Simulation summary

r2SCAN, intrinsic part, bands filled at 300 K gives Ta5Sb3As (space group Cm) an unconventional spin Hall conductivity (r²SCAN, spin polarisation along the spin flow) of 173 ħ/e S/cm and a spin-Hall conductivity (SHC) at the r²SCAN level of -761 ħ/e S/cm.
HSE06+D3 predicts that Sb₂OSeS (space group P1̄, triclinic) has a formation energy of -0.62 eV per atom.
DFT (r2SCAN) gives skutterudite Co$_{2}$Sn$_{3}$Se$_{3}$(10$\bar{1}$1) (no spin) (remark: may be polar) a specific surface energy of 0.84 J/m^2.
DFT (r2SCAN) gives the (11-1) surface of La4Al2O9 (space group P21/c) an ionization energy of 4.85 eV.
DFT (r2SCAN) gives orthorhombic MnGe$_{2}$O$_{6}$ (space group Pnnm, no. 58) a density ρ of 5.88 g/cm^3, a formation energy with respect to competing phases of 3 meV per atom and a cohesive energy of the solid of 4.99 eV per atom.
hybrid DFT (HSE06) gives triclinic Be$_{3}$SiO$_{5}$ (space group P$\bar{1}$, no. 2) a calculated energy band gap of 7.53 eV.
r2SCAN+rVV10 gives orthorhombic WMoSe$_{2}$S$_{2}$ (space group Pmc2$_{1}$, no. 26) a net magnetic moment μ of 0.00 μB/atom.
DFT (r2SCAN) gives tetragonal TlAlP$_{2}$ (space group I$\bar{4}$2d, no. 122) a cell volume per atom of 23.6 Å³ per atom.
r2SCAN+rVV10 gives the (001) surface of Sn5S6 (space group C2/m) a vacuum work function of 4.38 eV.
DFT (r2SCAN) gives Ca3Fe5GaAs6 (space group P1) a highest magnetic moment on any atom of 2.97 μ_B, a spontaneous magnetization of 0.00 T and a magnetic energy difference ΔE = E$_{other}$ − E$_{FM}$ (lowest-energy other order) of -113 meV per magnetic atom.
r2SCAN+U predicts that monoclinic FeAl(BO$_{3}$)$_{2}$ (space group C2, no. 5) has a highest magnetic moment on any atom of 4.05 μ_B, a spontaneous magnetization of 0.00 T and a magnetic energy difference ΔE = E$_{other}$ − E$_{FM}$ (lowest-energy other order) of -49 meV per magnetic atom.
r2SCAN+rVV10 predicts that tetragonal CaGeAs$_{2}$ (space group I$\bar{4}$2d, no. 122) has a density ρ of 4.34 g/cm^3, a formation energy with respect to competing phases of 119 meV per atom and a cohesive energy of the solid of 3.70 eV per atom.
DFT (r2SCAN) gives SmAl₂C₂ (space group P6₃/mmc, hexagonal) (remark: 4f moments left out) a net magnetic moment μ of 0.00 μB/atom.
r2SCAN+D4 with the gap of HSE06, with independent particles gives Cd3Se4 (space group P-421m) (gap: HSE06, wavelength: 193, period: 100, width: 30, height: 150) a thin-film refractive index (n) at λ = 193 nm of 2.02 and an extinction coefficient k of the film at 193 nm of 1.65.
DFT (r2SCAN) gives tetragonal YPdGa$_{6}$ (space group P4/mmm, no. 123) a modulus of rigidity of 19 GPa and a Young's modulus (Y) of 53 GPa.
r2SCAN+rVV10 predicts that RbCu2I3 (space group Cmcm) has a net magnetic moment μ of 0.00 μB/atom.